Calculated properties

CsNbO6Te [Ima2, no. 46]
functional: r2SCAN
modulus of elasticity in shear: 84 GPa
Young's modulus E: 204 GPa

CsLi14TaSb4S20 [P21]
functional: r2SCAN+rVV10
modulus of elasticity in shear: 11 GPa
Young's modulus E: 29 GPa